Computed values

| Compound | Space group | System | Method | Remark | Substitutional energy [eV] |
|---|---|---|---|---|---|
| yttrium aluminum sulfide (Y4AlS3) | Cmmm, orthorhombic | Cd_Al defect, substitution level 1/4 | r2SCAN meta-GGA | - | 0.37 |
| As4 In5 N1 | I-4, tetragonal | Pb_In defect (next to 4 As), substitution level 1/20 | DFT (PBEsol) | doubtful: it includes the strain energy of another functional's geometry | 1.01 |